SCAN gives trigonal TaLiO2 (P3m1) (P3m1 atomic arrangement with 38% mixed pairs) (remark: doubtful: it includes the strain energy of another functional's geometry) an energy relative to the P63/mmc order of 309.8 meV/atom.
SevenNet-l3i5 (machine-learned potential) gives trigonal VLiTe2 (P3m1) an energy relative to the P63/mmc order of 45.93 meV/atom.